First-principles data

Crystal & Case & Method & WF [eV] \\
\hline
Cu3Au-type Pd3Sn & (1 1 1) surface plane, 13.8-Å-thick slab & r²SCAN & 4.81 \\